Simulation summary

crystal & symmetry & theory & result \\
\hline
Cs$_2$NaInP$_2$ & #72 & r2SCAN+rVV10 & average volume per atom 30.6 A^3/atom \\
ZrCoIrGa & F-43m & r2SCAN & K$_0$ 188 GPa \\
Sc6As2P3Se & C2/m & r2SCAN & DOS at E$_F$ 0.18 per eV per atom \\
AmTaN3 & Pnma & r2SCAN & resistivity–mean free path product along the worst axis 67.4 ×10⁻¹⁶ Ω m²; transport spin polarization 100 % \\
K$_4$I$_2$O$_9$ & #194 & HSE06 & computed band gap 4.02 eV \\
Pa$_2$TeO$_8$ & #12 & r2SCAN shifted to the HSE06 gap & optical absorption edge at 1 μm⁻¹ (direct transitions only) 4.32 eV; computed absorption threshold measured from the band-gap energy 0.62 eV; optical absorption edge at 10 μm⁻¹ (direct transitions only) 4.67 eV; direct-transition absorption coefficient α(589 nm) 0.00 per μm; ideal solar cell efficiency for a 0.5 μm thick absorber with direct absorption only 0.0 % \\
RuCrO₄ & Cmmm, no. 65 & r2SCAN+U & free-carrier plasma energy without interband screening 2.61 eV; lowest unscreened intraband plasma energy over electric-field directions 2.36 eV; energy of the lowest plasmon mode 11.39 eV; total solar absorptance of an opaque surface 69 %; T$_{vis}$ of a 10 nm film 62 %; width of the hyperbolic region 0.00 eV \\
LaZrGe & #129 & r2SCAN & average volume per atom 26.0 A^3/atom \\
SrAuZn$_2$Si & #107 & r2SCAN & free-carrier plasma energy without interband screening 5.52 eV; lowest unscreened intraband plasma energy over electric-field directions 4.89 eV; energy of the lowest plasmon mode 12.40 eV; total solar absorptance of an opaque surface 44 %; T$_{vis}$ of a 10 nm film 21 %; width of the hyperbolic region 0.00 eV \\
Cd2P6O17 & P21/c & r2SCAN shifted to the HSE06 gap & b-axis refractive index at 589 nm 1.56; refractive index at 589 nm at 10° to the c axis 1.56; n (λ = 589 nm, E nearly ⊥ bc) 1.58 \\
BaLaCuSi3 & Fmmm & r2SCAN & magnitude of the La quadrupole coupling constant 9.68 MHz; La NQR frequency ν$_{NQR}$ (highest line) 1.97 MHz; EFG V$_{zz}$ (Cu) 3.64 ×10²¹ V/m²; EFG asymmetry (Cu) 0.10; magnitude of the Cu quadrupole coupling constant 19.4 MHz; Cu NQR frequency ν$_{NQR}$ (highest line) 9.71 MHz \\
ThOs$_2$B$_2$ & #70 & r2SCAN & wavelength at the reflectance minimum 510 nm; reflectivity at the bottom of the spectral dip 44 % \\
SrHfF$_6$ & #67 & r2SCAN shifted to the HSE06 gap & optical absorption edge at 1 μm⁻¹ (direct transitions only) 9.79 eV; computed absorption threshold measured from the band-gap energy 0.15 eV; optical absorption edge at 10 μm⁻¹ (direct transitions only) 9.97 eV; direct-transition absorption coefficient α(589 nm) 0.00 per μm; ideal solar cell efficiency for a 0.5 μm thick absorber with direct absorption only 0.0 % \\
elpasolite Rb$_2$NaCrF$_6$ & - & r2SCAN+U & Pugh's ratio B/G 1.67; longitudinal speed of sound 4.67 km s⁻¹; transverse wave speed c$_T$ 2.69 km s⁻¹; Debye velocity 2.99 km s⁻¹; Debye temp. 362 K; minimum lattice contribution to the thermal conductivity 0.93 W/m-K \\
KFePd$_3$O$_8$ & #8 & r2SCAN & max. atomic-sphere spin moment m$_s$ 3.69 μ_B \\
KSrFeAmO6 & F-43m & r2SCAN+U & Bader volume averaged over K sites 16.1 Å3; Bader volume averaged over Sr sites 17.0 Å3; Bader volume averaged over Fe sites 7.2 Å3; Bader volume averaged over Am sites 13.4 Å3; Bader volume averaged over O sites 13.3 Å3 \\
ScRu$_3$Ga$_4$ & #51 & r2SCAN & number of electrons in occupied 4p states per Ga atom 2.1; DOS-weighted average of E − E$_F$ over occupied Ga 4p states -3.93 eV \\
CaCuO$_2$ & #123 & r2SCAN & E$_f$ -2.00 eV/atom \\
Nb$_4$AgGaC$_2$ & #187 & r2SCAN & Bader volume averaged over Nb sites 13.9 Å3; Bader volume averaged over Ag sites 21.6 Å3; Bader volume averaged over Ga sites 19.4 Å3; Bader volume averaged over C sites 11.1 Å3 \\
Rh$_4$SnSb & #63 & r2SCAN & number of electrons in occupied 4d states per Rh atom 8.4; DOS-weighted average of E − E$_F$ over occupied Rh 4d states -2.54 eV; number of electrons in occupied 5s states per Sn atom 1.3; DOS-weighted average of E − E$_F$ over occupied Sn 5s states -8.58 eV; number of electrons in occupied 5p states per Sn atom 2.5; DOS-weighted average of E − E$_F$ over occupied Sn 5p states -4.35 eV \\
Al$_6$C$_3$N$_2$ & #166 & r2SCAN & interband absorption edge 2.90 eV; total solar absorptance of an opaque surface 80 %; T$_{vis}$ of a 10 nm film 85 %; width of the hyperbolic region 0.00 eV; average imaginary part of the interband relative permittivity (800–2500 nm) 0.16 \\
Ca$_2$Au$_3$Sb & #69 & r2SCAN & Bader volume averaged over Ca sites 14.2 Å3; Bader volume averaged over Au sites 28.5 Å3; Bader volume averaged over Sb sites 31.3 Å3 \\
CaTiIr$_2$Si & #119 & r2SCAN & E$_f$ -0.86 eV/atom \\
Nb$_4$Ir$_5$In & #123 & r2SCAN & free-carrier plasma energy without interband screening 6.37 eV; lowest unscreened intraband plasma energy over electric-field directions 5.61 eV; energy of the lowest plasmon mode 13.08 eV; total solar absorptance of an opaque surface 38 %; T$_{vis}$ of a 10 nm film 13 %; width of the hyperbolic region 0.00 eV \\
NiZn$_2$ & #123 & r2SCAN & absorption cross section per unit volume of a small sphere in water from 400 to 700 nm 24 μm²/μm³; absorption cross section per unit volume of a small sphere in water from 700 to 1350 nm 6.4 μm²/μm³ \\
CuGePS & #160 & r2SCAN & Pugh's ratio B/G 1.85; longitudinal speed of sound 5.81 km s⁻¹; transverse wave speed c$_T$ 3.25 km s⁻¹; Debye velocity 3.62 km s⁻¹; Debye temp. 406 K; minimum lattice contribution to the thermal conductivity 0.97 W/m-K \\
BaPr$_2$ZnO$_5$ & #140 & r2SCAN & magnitude of the Zn quadrupole coupling constant 17.6 MHz; Zn NQR frequency ν$_{NQR}$ (highest line) 5.28 MHz \\
Y$_3$RuGa$_3$Ge$_2$ & #189 & r2SCAN & modulus of elasticity in shear 61.3 GPa; E 151 GPa; Poisson's ratio (μ) 0.23; mass per unit volume 6.76 g/cm^3; K 91.3 GPa; A^U 0.39 \\
BiCdSe$_2$Cl & #12 & r2SCAN+rVV10 & average net Bader charge per Bi atom 1.21 e; average net Bader charge per Cd atom 0.99 e; average net Bader charge per Se atom -0.75 e; average net Bader charge per Cl atom -0.70 e \\
MgAg$_2$Ga$_5$ & #55 & r2SCAN & Ag-4d N(E$_F$) per eV per Ag atom 0.064; Ga-4s N(E$_F$) per eV per Ga atom 0.12; Ga-4p N(E$_F$) per eV per Ga atom 0.30 \\
HfNbMn$_2$ & #139 & r2SCAN & K$_0$ 117 GPa \\
CsKAu$_2$Se$_2$ & #38 & r2SCAN+rVV10 & conduction-band effective mass along a 0.29 m0; electron effective mass along the c axis 0.42 m0; electron effective mass along b 1.1 m0 \\